Calculated properties

Heusler Ag2LiSn by r2SCAN meta-GGA -> rms group velocity of electrons at the Fermi energy 12.62 10⁵ m/s, ωp (E ∥ a) 7.25 eV, ωp (E ∥ b) 7.25 eV, plasma frequency along the c axis 7.25 eV
Hf4N2Si in Cmcm by r2SCAN meta-GGA -> rms group velocity of electrons at the Fermi energy 3.46 10⁵ m/s, ωp (E ∥ a) 3.57 eV, ωp (E ∥ b) 2.06 eV, plasma frequency along the c axis 2.73 eV
Li4Ba3Bi4 in Immm by r2SCAN meta-GGA -> rms group velocity of electrons at the Fermi energy 3.66 10⁵ m/s
Ni6VW in Pmm2 by r2SCAN meta-GGA -> rms group velocity of electrons at the Fermi energy 2.41 10⁵ m/s, ωp (E ∥ a) 2.69 eV, ωp (E ∥ b) 3.91 eV, plasma frequency along the c axis 2.08 eV
AgAl3 in Pmmn by r2SCAN meta-GGA -> rms group velocity of electrons at the Fermi energy 12.06 10⁵ m/s, ωp (E ∥ a) 7.93 eV, ωp (E ∥ b) 9.38 eV, plasma frequency along the c axis 6.47 eV
Nb4O9Sr2Zr in P4/mmm by r2SCAN meta-GGA -> rms group velocity of electrons at the Fermi energy 3.74 10⁵ m/s, ωp (E ∥ a) 2.59 eV, ωp (E ∥ b) 2.59 eV, plasma frequency along the c axis 0.83 eV
Cu3Ni4Si in I4/mmm by r2SCAN meta-GGA -> rms group velocity of electrons at the Fermi energy 5.54 10⁵ m/s, ωp (E ∥ a) 4.79 eV, ωp (E ∥ b) 4.79 eV, plasma frequency along the c axis 6.43 eV
S4SiTh5 in Immm by r2SCAN meta-GGA -> rms group velocity of electrons at the Fermi energy 5.72 10⁵ m/s, ωp (E ∥ a) 4.62 eV, ωp (E ∥ b) 4.61 eV, plasma frequency along the c axis 4.18 eV